Simulation summary

We ran r2SCAN on As2CrSnSr (space group I4mm, No. 107) and found that its density is 5.70 g/cm³, its energy above competing phases is 156 meV/atom, its cohesive energy is 3.40 eV/atom and its states at Fermi level is 0.11 per eV per atom.

When F7LaV (space group P21/c, No. 14) is calculated with r2SCAN+U+rVV10, the density is 4.37 g/cm³ and the energy above competing phases is 16 meV/atom.

When RuSe6Sn2 (space group C2/m, No. 12) is calculated with r2SCAN+rVV10, the density is 6.38 g/cm³, the energy above competing phases is 183 meV/atom, the cohesive energy is 3.61 eV/atom and the states at Fermi level is 0.19 per eV per atom.

When hafnium oxynitrate (space group P21, No. 4) is calculated with r2SCAN+rVV10, the density is 4.45 g/cm³, the energy above competing phases is 35 meV/atom and the cohesive energy is 4.92 eV/atom.

When Ba2Ge2Sr (space group Pnma, No. 62) is calculated with r2SCAN, the density is 4.77 g/cm³, the energy above competing phases is 41 meV/atom and the cohesive energy is 3.37 eV/atom.

We ran r2SCAN on TaGe9 (space group I-4) and found that its density is 5.84 g/cm³, its energy above competing phases is 359 meV/atom, its cohesive energy is 3.99 eV/atom and its states at Fermi level is 0.25 per eV per atom.

When AlHf2Mn3 (space group R-3m, No. 166) is calculated with r2SCAN, the density is 9.33 g/cm³, the cohesive energy is 4.64 eV/atom and the states at Fermi level is 0.781 per eV per atom.

We ran r2SCAN on Ag4O5Ru (space group P-1, No. 2) and found that its density is 6.75 g/cm³, its energy above competing phases is 50 meV/atom and its cohesive energy is 3.62 eV/atom.

When Bi5Ga2Ge3 (space group Pm, No. 6) is calculated with r2SCAN+rVV10, the density is 7.65 g/cm³, the energy above competing phases is 52 meV/atom, the cohesive energy is 3.05 eV/atom and the states at Fermi level is 0.12 per eV per atom.

When AlF3Mn2O2 (space group Cm, No. 8) is calculated with r2SCAN+U, the density is 3.96 g/cm³ and the energy above competing phases is 69 meV/atom.

We ran r2SCAN+U on Mn2FeOsO6 (space group R3) and found that its density is 6.92 g/cm³.

When AlGe2Ni (space group Cmce, No. 64) is calculated with r2SCAN, the density is 6.31 g/cm³, the energy above competing phases is 205 meV/atom, the cohesive energy is 4.13 eV/atom and the states at Fermi level is 0.29 per eV per atom.

We ran r2SCAN on AlFe2Sn (space group P4/mmm, No. 123) and found that its density is 7.19 g/cm³, its energy above competing phases is 297 meV/atom, its cohesive energy is 3.92 eV/atom and its states at Fermi level is 0.55 per eV per atom.

We ran r2SCAN on LaMnNiSi2 (space group P4/nmm) and found that its density is 5.89 g/cm³, its energy above competing phases is -12 meV/atom, its cohesive energy is 4.95 eV/atom and its states at Fermi level is 0.46 per eV per atom.

We ran r2SCAN on B3H12Lu (space group Fm-3c, No. 226) and found that its density is 2.34 g/cm³, its energy above competing phases is -84 meV/atom and its cohesive energy is 3.50 eV/atom.

We ran r2SCAN on AlCoMn (space group Imma, No. 74) and found that its density is 5.84 g/cm³, its cohesive energy is 4.09 eV/atom and its states at Fermi level is 0.632 per eV per atom.

When FeIMnSe2 (space group P21/m, No. 11) is calculated with r2SCAN+rVV10, the density is 5.27 g/cm³, the energy above competing phases is 75 meV/atom, the cohesive energy is 3.60 eV/atom and the states at Fermi level is 0.33 per eV per atom.

We ran r2SCAN+rVV10 on F8MgMo (space group P-1, No. 2) and found that its density is 3.65 g/cm³ and its cohesive energy is 4.52 eV/atom.

We ran r2SCAN on Ca2InRu (space group P3m1, No. 156) and found that its density is 4.58 g/cm³, its energy above competing phases is 87 meV/atom, its cohesive energy is 3.48 eV/atom and its states at Fermi level is 1.02 per eV per atom.

When BiCuO4Ti (space group Cmme, No. 67) is calculated with r2SCAN+rVV10, the density is 7.02 g/cm³ and the cohesive energy is 5.26 eV/atom.

When P3Sc2Y2Zr (space group I-4m2, No. 119) is calculated with r2SCAN+rVV10, the density is 4.47 g/cm³, the energy above competing phases is 158 meV/atom, the cohesive energy is 5.46 eV/atom and the states at Fermi level is 0.76 per eV per atom.

When As4Ge3MgNi (space group P63/mmc, No. 194) is calculated with r2SCAN+rVV10, the density is 5.60 g/cm³, the energy above competing phases is 380 meV/atom, the cohesive energy is 3.34 eV/atom and the states at Fermi level is 0.57 per eV per atom.

We ran r2SCAN on CaO3Pd (space group Cmcm, No. 63) and found that its density is 5.76 g/cm³ and its cohesive energy is 4.62 eV/atom.

When S4Sb3 (space group Pnma, No. 62) (NSP calculation) is calculated with r2SCAN+rVV10, the density is 4.66 g/cm³, the cohesive energy is 3.22 eV/atom and the states at Fermi level is 0.089 per eV per atom.

When CaIr2O5 (space group P2/m, No. 10) is calculated with r2SCAN, the density is 9.15 g/cm³, the energy above competing phases is 54 meV/atom, the cohesive energy is 5.31 eV/atom and the states at Fermi level is 0.36 per eV per atom.

When MnFeF5 (space group Cmme) is calculated with r2SCAN+U, the density is 3.62 g/cm³.

We ran r2SCAN on BNb5Ru4 (space group P21/m, No. 11) and found that its density is 9.80 g/cm³, its energy above competing phases is 38 meV/atom, its cohesive energy is 6.73 eV/atom and its states at Fermi level is 0.64 per eV per atom.

We ran r2SCAN+rVV10 on K5Hg3Sn2Bi (space group Cmc21) and found that its density is 5.25 g/cm³, its energy above competing phases is 76 meV/atom, its cohesive energy is 1.77 eV/atom and its states at Fermi level is 0.04 per eV per atom.

We ran r2SCAN+U on NiO4Sr3 (space group C2/m, No. 12) and found that its density is 5.39 g/cm³ and its energy above competing phases is 42 meV/atom.

When NiAlTaO6 (space group P2/c) is calculated with r2SCAN+U, the density is 6.69 g/cm³ and the energy above competing phases is 61 meV/atom.

We ran r2SCAN on Li7SbTe2 (space group Imm2, No. 44) and found that its density is 3.36 g/cm³, its energy above competing phases is 28 meV/atom and its cohesive energy is 2.80 eV/atom.

When AgHfSn2 (space group P4/nmm, No. 129) is calculated with r2SCAN, the density is 10.22 g/cm³, the energy above competing phases is 37 meV/atom, the cohesive energy is 4.10 eV/atom and the states at Fermi level is 0.44 per eV per atom.